Computed values

Formula	System	Method	Remark	Isotropic ¹⁷O hyperfine coupling [MHz]	Principal ¹⁷O hyperfine value (smallest in size) [MHz]	Principal ¹⁷O hyperfine value (middle in size) [MHz]	Principal ¹⁷O hyperfine value (largest in size) [MHz]
amorphous InGaZnO₄ with a low mass density of 5.24 g cm⁻³	O atom (neighbours Ga at 1.84 Å (which has 3 O), Zn at 1.88 Å (4 O), In at 2.15 Å (6 O), In at 2.61 Å (7 O); 2.95 Å from the defect) at an O vacancy (charge +1; the missing O was bonded to 1 In, 2 Ga and 1 Zn; nearest metals Ga at 1.8 Å, Ga at 1.9 Å, In at 2.7 Å, Zn at 2.9 Å and Zn at 3.7 Å)	LAK on r²SCAN geometries	not checked against measurements; a learned potential made the glass; this form is never the stable one in HSE06	-49.4	-38.0	-38.5	-71.5